DFT results

amorphous HfO2 with 6.7 OH per nm², tetraisopropoxohafnium adsorbed on a full inhibitor layer of bis(dimethylamino)dimethylsilane (bound by SiMe2(NMe2)2 + H* → SiC4H12N* + C2H7N; 1.7 per nm²), 1.19 nm² cell; transition-state theory on HSE06-D3(BJ)//r²SCAN+rVV10 (remark: not checked against measurements; crowded by its periodic images; one patch of a glass that a learned potential made; with estimated vibrations); Ea(molecular desorption, 250 °C) in the Arrhenius rate law: 1.04 eV; log10 of the first-order rate constant for molecular desorption in s⁻¹ at 150 °C: 7.5; log10 of the first-order rate constant for molecular desorption in s⁻¹ at 250 °C: 9.9; log10 of the first-order rate constant for molecular desorption in s⁻¹ at 350 °C: 11.5
clean Ru(0001), reaction MoOCl4 → MoCl4* + O*, 1.01 nm² periodic slab model; r²SCAN+rVV10 (remark: this method missed its lab check on barriers; a higher saddle may lie on the way; a lower path may exist); ETS − E(separated reactants): -4.70 eV; largest barrier from a minimum on the path itself: 0.18 eV
clean Cu(111), reaction Ru(dmpd)2 → Ru(dmpd)* + dmpd* (Ru(dmpd)2 = bis(2,4-dimethylpentadienyl)ruthenium) at a full inhibitor layer of aniline (bound by aniline → C6H6N* + ½ H2; 5.4 per nm²), 1.48 nm² periodic slab model; r²SCAN+rVV10 (remark: not checked against measurements; a surface atom is drawn up, over an unknown barrier; from a constrained structure, not a true saddle); ETS − E(separated reactants): 3.04 eV; barrier height measured from the adsorbed state: 3.56 eV; shift of the transition-state energy by the inhibitor, inhibited less uninhibited surface, each at its best site: 2.75 eV
bare W(110), reaction Hf(NEtMe)4 → C12H31HfN4* + H* (by C-H scission; Hf(NEtMe)4 = tetrakis(ethylmethylamido)hafnium) at a full inhibitor layer of aniline (bound by aniline → C6H6N* + ½ H2; 2.7 per nm²), 1.48 nm² cell, gas at 10 Pa; transition-state theory on r²SCAN+rVV10 (remark: not checked against measurements; with estimated vibrations); log10 of the forward prefactor in s⁻¹ at 250 °C, with the adsorbed state as the initial state: 9.4; log10[k(250 °C)/s⁻¹] for the adsorbed precursor state reacting: 2.4
amorphous SiO₂ with 4.1 OH per 100 Å² of surface, reaction C4H7O2* + H2O → nPrCOOH + OH* at a full inhibitor layer of butanoic acid (bound by nPrCOOH + OH* → C4H7O2* + H2O; 3.4 per nm²), 1.45 nm² periodic slab, gas held at 10 Pa; transition-state theory on r²SCAN+rVV10 (remark: this method missed its lab check on layers' densities and losses; a higher saddle may lie on the way; one patch of a glass that a learned potential made; the loss may only thin the layer; the slab has a lower form); log10 of the net rate per site in s⁻¹ at 150 °C, ignoring competing reactions: -4.8; log10 of the net rate per site in s⁻¹ at 250 °C, ignoring competing reactions: -3.8; log10 of the net rate per site in s⁻¹ at 350 °C, ignoring competing reactions: -3.1; log10 of the net rate per site in s⁻¹ at 450 °C, ignoring competing reactions: -2.6
bare TiN(100), tricarbonyl(trimethylenemethane)ruthenium adsorbed on a full inhibitor layer of benzoic acid (bound by PhCOOH → C7H5O2* + ½ H2; 5.6 per nm²), 1.78 nm² cell; rev-vdW-DF2//r²SCAN+rVV10 (remark: not checked against measurements); non-dissociative adsorption energy (negative if bound): -0.33 eV
bare Mo(110), reaction MoF6 → MoF4* + F* + F* at a full inhibitor layer of 3-hexyne (bound by hexyne → C6H9* + ½ H2; 3.3 per nm²), 1.54 nm² cell, gas at 10 Pa; transition-state theory on optB88-vdW//r²SCAN+rVV10 (remark: not checked against measurements; from a constrained structure, not a true saddle; other bonds change too; the adsorbed precursor is ionized, so this holds only at about one per cell; the inhibitors move aside, over an unknown barrier; the product can fall back, so it assumes a further step that takes 1 s; the top is only an upper limit; the top may be a constrained point on the way into the layer; with estimated vibrations); log10 of the net rate per site in s⁻¹ at 250 °C, ignoring competing reactions: -4.8; log10 of the net rate per site in s⁻¹ at 400 °C, ignoring competing reactions: -5.5; log10 of the net rate per site in s⁻¹ at 550 °C, ignoring competing reactions: -6.7